Simulation summary

- Sc₂Ge in P6₃/mmc: PET-OMAD-S (machine-learned potential) V/N 18.8 Å³/atom